Computed values

qatranaite (CaZn2(OH)6·2H2O); r²SCAN; hole band mass in a direction inclined at 8° to [100] 3.4 mₑ; effective hole mass parallel to b 6.3 mₑ; mh* (8° from c*) 9.3 mₑ
Ca2VO3 (Immm, No. 71); r²SCAN+U; a-axis hole mass mh,a 2.5 mₑ; hole effective mass along the c axis 9.6 mₑ; effective hole mass parallel to b 34 mₑ
C10H22Cl2N2O4 (P-1, No. 2); r²SCAN+rVV10; hole band mass in a direction inclined at 19° to [100] 3.9 mₑ; m*h (23° off [011]) 15 mₑ; m*h (13° off [11−1]) 48 mₑ
RbAsBr4 (Cmcm, No. 63); r²SCAN+rVV10; a-axis hole mass mh,a 0.11 mₑ; hole effective mass along the c axis 1.1 mₑ; effective hole mass parallel to b 11 mₑ